Computed values

r2SCAN+rVV10 predicts that C8H3ClN3OS4 [Pna21] has a site moments (O) of 0.05 μB.
r²SCAN predicts that FeMnSi2 [Fm-3m] has a site moments (Mn) of 0.23 μB and a site moments (Fe) of 0.30 μB.
r²SCAN predicts that Hf5FeSn3 [P63/mcm] has a site moments (Fe) of 2.19 μB and a site moments (Sn) of 0.04 μB.
r2SCAN+U predicts that CsTl2PuBr6 [P21/c] has a site moments (Pu) of 4.81 μB.
r²SCAN predicts that Tl2TcSc6 [P-62m] has a site moments (Tc) of -0.28 μB.
r2SCAN+U gives Rb3CeP2O8 [P-3m1] a site moments (Ce) of 0.94 μB.
r²SCAN predicts that EuBaCl2F2 [P4mm] has a site moments (Eu) of 6.79 μB.
r2SCAN+U predicts that GaInFeF6 [C2] has a site moments (Fe) of 3.50 μB.
r²SCAN gives FeNiZn [I4mm] a site moments (Fe) of 2.86 μB, a site moments (Ni) of 0.50 μB and a site moments (Zn) of -0.06 μB.
r2SCAN+U gives MoMgNaF6 [P-31c] a site moments (Mo) of 1.76 μB.
r²SCAN gives Hf4CoZn3 [P4/mmm] a site moments (Co) of 1.58 μB.
r2SCAN+rVV10 predicts that Cr2MnTe4 [Fd-3m] has a site moments (Mn) of 4.28 μB, a site moments (Cr) of 3.27 μB and a site moments (Te) of -0.13 μB.
r²SCAN gives PdCoSe4 [P21/c] a site moments (Co) of 1.59 μB and a site moments (Pd) of -0.10 μB.
r²SCAN predicts that Ru2TlO8 [C2/m] has a site moments (Ru) of 0.20 μB.
r²SCAN predicts that WTi [P4/nmm] has a site moments (Ti) of 0.56 μB and a site moments (W) of -0.05 μB.
r²SCAN predicts that Rh14NiMg [P4/mmm] has a site moments (Ni) of 0.93 μB.
r²SCAN gives LaSc3 [Imm2] a site moments (La) of 0.09 μB.
r²SCAN gives AmOBr [P4/nmm] a site moments (Am) of 5.43 μB and a site moments (O) of -0.07 μB.
r²SCAN predicts that GdPaRu2 [P4/mmm] has a site moments (Gd) of 7.15 μB, a site moments (Pa) of 0.07 μB and a site moments (Ru) of -0.24 μB.
r²SCAN gives V4As2N [Pbam] a site moments (N) of -0.04 μB.
r²SCAN gives Cu3CoY4 [Pmm2] a site moments (Co) of 1.33 μB.
r²SCAN predicts that VMn3S6 [R3] has a site moments (V) of 1.79 μB.
r²SCAN predicts that SnRu6Y12 [Im-3] has a site moments (Y) of 0.03 μB, a site moments (Ru) of 0.05 μB and a site moments (Sn) of -0.03 μB.
r²SCAN predicts that Pd2La2Ca3 [C2/m] has a site moments (La) of 0.10 μB.